First-principles data

Within GGA-PBEsol, the (001) surface plane of tantalum diarsenide (TaAs$_2$) in C2/m (13.5 Å film) is found to have a mean distance to the nearest neighbour of 2.567 Å, a distance between the film's outermost nuclei of 11.90 Å and a shortest distance between two atoms of 2.443 Å.
Within PBE+D3(BJ), the (110) surface plane of orthorhombic tridymite (silicon(IV) oxide) in C222$_1$ (13.2 Å film) is found to have an electron affinity of 4.99 eV. When SiO2 (amorphous) is measured, the electron affinity is 0.9 eV (300 K, approximate).
Within WC, the (100) GeSi$_2$C$_2$Sn surface in I$\bar{4}$m2 (5.2 Å film) (remark: doubtful: the cells may differ in a second way, such as a distortion that only some of them made, so their differences needn't come from the stated change) is found to have a work function of 5.00 eV.
A neutral vacancy on the C sublattice (next to 2 Al, 2 Hf and 2 Zr) in HfZr$_2$AlC$_4$ in Pmmm (32-atom cell, from the pure elements) was studied in GGA-PBEsol, where its formation energy equals -1.24 eV.
A slab model of the (111) surface of YIn$_3$ (about 10 Å thick, with Tl for the outermost In) was studied in WC, where its computed band gap equals 0.00 eV.
Within LDA, a neutral Sn vacancy in SnSi5 in P21/m (24-atom cell) is found to have a computed gap between filled and empty levels of 0.000 eV.
Within GGA-PBEsol, Cs$_2$AuCuO$_2$ in C2/m is found to have a shortest distance between two atoms of 1.810 Å.
Within LDA, the (11$\bar{2}$0) surface plane of scandium orthoaluminate (ScAlO$_3$) in R3c (10.1 Å film) is found to have a mean distance to the nearest neighbour of 1.884 Å, a distance between the film's outermost nuclei of 9.107 Å and a shortest distance between two atoms of 1.796 Å.
Within GGA-PBEsol, a neutral Sb antisite on the As site in ordered AlSb$_{0.75}$As$_{0.25}$ in P$\bar{4}$3m (32-atom cell, from the pure elements) is found to have a formation energy of 0.46 eV.
the (11$\bar{2}$0) NbVC surface in P3m1 (4.5 Å film) was studied in PET-OMat-S (machine-learned potential), where its surface energy equals 2.87 J/m2.
the (100) RuFe$_2$ surface in Fmmm (7.2 Å film) was studied in GGA-PBE, where its magnetic moment equals 1.84 μB/atom.
An atomically thin sheet of GeSb$_2$S$_2$Te$_2$ in R3m (1 layer) was studied in rev-vdW-DF2 (remark: doubtful), where its ionization potential equals 5.34 eV.
YBiGa$_2$O$_6$ in R3 was studied in GGA-PBEsol, where its hole mass (harmonic mean over directions) equals 1.880 m_e.
the (11$\bar{2}$0) Ge$_4$Si$_3$C surface in P3m1 (3.7 Å film) was studied in LDA, where its computed band gap equals 0.70 eV.
A neutral vacancy on the C sublattice (next to 1 Ga and 3 Nb) in GaNbC$_2$ in P6$_3$mc (32-atom cell, from the pure elements) was studied in PBE+rVV10L (remark: doubtful: it includes the strain energy of another functional's geometry), where its formation energy equals 1.33 eV.
Within PET-OMAD-S (machine-learned potential), the (11$\bar{2}$0) SrPtAs surface in P6$_3$/mmc (8.4 Å film) is found to have a surface energy of 0.98 J/m2.
ordered Zr$_{0.5}$Ti$_{0.5}$Si$_2$ in Amm2 was studied in MACE-MPA-0 (machine-learned potential), where its volume equals 15.5 Å³/atom.
Within HSEsol, the (11$\bar{2}$0) ordered Ga$_{0.2}$Al$_{0.8}$Sb surface in R3m (8.7 Å film) is found to have an electron affinity of 3.95 eV.
Within GGA-PBEsol, RbTmS$_2$ in R$\bar{3}$m (remark: doubtful) is found to have a largest spin moment on one atom of 1.646 μB.
Within revPBE, I-site Te (next to 3 Ni) in a sheet of FeNiI$_4$ (6.25% Te) (remark: doubtful: the moment doesn't fit the electron count, so bands are partly filled on this k-mesh) is found to have a net spin moment of the cell of 21.22 μB and a largest spin moment on one atom of 3.343 μB.
An atomically thin sheet of Ta$_3$CrTe$_7$Se was studied in LDA, where its magnetic moment equals 0.10 μB/atom.
Within GGA-PBE, a neutral Ni antisite on the Ir site in Ni$_3$IrGe$_2$Si$_2$ in I4mm (32-atom cell) is found to have a mean outward shift of the defect site's first shell of neighbours of -0.049 Å and a largest shift of a host atom of 0.076 Å.
the (010) Ge$_5$Si surface in Imm2 (18.0 Å film, hydrogen-capped) was studied in GGA-PBE, where its ionization potential equals 4.38 eV.
Within HSE06, the (010) ordered Sc$_{0.5}$Al$_{0.5}$N surface in Pna2$_1$ (10.3 Å film) is found to have a computed smallest direct gap of 3.627 eV.
Te-site S in 2H-tungsten(IV) telluride (1 in 16) was studied in rev-vdW-DF2, where its lattice constant a equals 3.511 Å, its lattice constant c equals 14.09 Å, its mean distance from the doped site to its 3 nearest neighbours equals 2.431 Å and its change in volume per atom equals -1.497 %.
Ga-site Si in gallium(III) fluoride (GaF$_3$) in R$\bar{3}$c (1 in 8) was studied in GGA-PBE, where its substitution energy equals -0.20 eV.
Within r2SCAN+rVV10, La$_8$O$_4$Se$_3$S$_5$ in P1 is found to have a computed band gap of 2.50 eV.
Within GGA-PBEsol, the (100) CoCu surface in C2/m (4.0 Å film) is found to have a density of states within about 0.2 eV of the Fermi level of 0.936 states/eV per atom, a spin polarisation near the Fermi level of -63.84 % and a largest spin moment on one atom of 1.652 μB.
Within LDA, Ge2Sn3SiN8 in C2 is found to have a formation energy of -0.32 eV/atom.
the (010) CaSn surface in Cmcm (22.6 Å film) was studied in GGA-PBEsol (remark: doubtful: it includes the strain energy of another functional's geometry), where its surface energy equals 0.45 J/m2.
Within r²SCAN, InGe$_{14}$Si$_3$ in P31m (close pair) is found to have a lattice constant a of 6.931 Å, a lattice constant c of 19.79 Å and a shortest distance between the two In atoms of 2.758 Å.
Within r²SCAN, Sn substituting for Pd (site 4 of 4) in Ba2Pd7Hg3O14 in C2/m (1 in 7) (remark: doubtful: it includes the strain energy of another functional's geometry) is found to have a substitution energy of -0.94 eV.